DFT results

amorphous ternary oxide containing indium and zinc in a mole ratio of 5 to 1, In atom (bonded to 5 O and 1 H; to 5 O without the defect; 2.00 Å from the defect) at an O vacancy holding two H (charge 0; as two H on metals; the missing O was bonded to 3 In; nearest metals In at 2.0 Å, In at 2.3 Å, In at 2.5 Å, Zn at 2.9 Å and In at 3.4 Å); r2SCAN meta-GGA (remark: not checked against measurements; a learned potential made the glass; with the core hole its sign may differ); initial-state In 1s binding-energy shift (relative to its element's mean in the defect-free film): 0.10 eV; initial-state In 1s binding-energy shift (relative to the same atom without the defect): -0.27 eV
a-In–Ga–Zn–O with cation ratio In:Ga:Zn = 3:1:1, In atom (bonded to 5 O; 3.05 Å from the defect) at interstitial H (charge -1; as H on metal; nearest metals Zn at 1.9 Å, In at 1.9 Å, In at 2.1 Å, In at 3.1 Å and In at 3.2 Å); r2SCAN meta-GGA (remark: not checked against measurements; a learned potential made the glass; usually not the lowest form at this charge; includes a lasting rearrangement of the glass; without the cell's charged background, about 0.2 eV higher per unit of positive charge; with the core hole its sign may differ); initial-state In 1s binding-energy shift (relative to its element's mean in the defect-free film): 0.03 eV; initial-state In 1s binding-energy shift (relative to the same atom without the defect): -0.18 eV